crystal  functional  result
cubic Pd$_{3}$Sn(100)/cubic ZrCoBi(100) junction  r2SCAN+rVV10  shortest distance across 2.49 Å; interface dipole 1.38 eV
cubic CoSi$_{2}$(111)/orthorhombic Ca$_{2}$Si(100) junction  r2SCAN+rVV10  shortest distance across 2.51 Å; interface dipole 2.77 eV
tetragonal HfSiS(001)/cubic CaS(100) junction  r2SCAN+rVV10  shortest distance across 3.12 Å; interface dipole 0.154 eV
I4/m Nb21S8(100) on Fm-3m BaSe(100)  r2SCAN+rVV10  shortest distance across 2.77 Å; interface dipole 1.74 eV
Fm-3m Pt(100) on I-42d MgSiAs2(001)  r2SCAN+rVV10  shortest distance across 2.29 Å; interface dipole 0.662 eV
cubic CdTe(111)A/hexagonal LaBr$_{3}$(10$\bar{1}$0) junction, fit 2  r2SCAN+rVV10  shortest distance across 3.03 Å
P42/mnm SnO2(100) on P3121 GaPO4(0001), fit 2  r2SCAN+rVV10  shortest distance across 1.79 Å
hexagonal Ti$_{3}$Se$_{4}$(10$\bar{1}$0)/cubic SrF$_{2}$(111) junction  r2SCAN+rVV10  shortest distance across 1.98 Å; interface dipole 1.23 eV
P63/mmc Ti(0001) on P-3m1 La2O2S(0001)  r2SCAN+rVV10  shortest distance across 1.93 Å; interface dipole 2.45 eV
P42/mnm MoO2(100) on Fm-3m CaS(100)  r2SCAN+rVV10  shortest distance across 2.31 Å; interface dipole 1.72 eV
orthorhombic Co$_{2}$Si(101)/cubic AlSb(111)A junction, fit 3  r2SCAN+rVV10  shortest distance across 2.31 Å; interface dipole 0.883 eV
hexagonal Zr$_{3}$Al$_{3}$C$_{5}$(0001)/cubic BaSnO$_{3}$(100) junction, fit 2  r2SCAN+rVV10  shortest distance across 1.81 Å; interface dipole -0.209 eV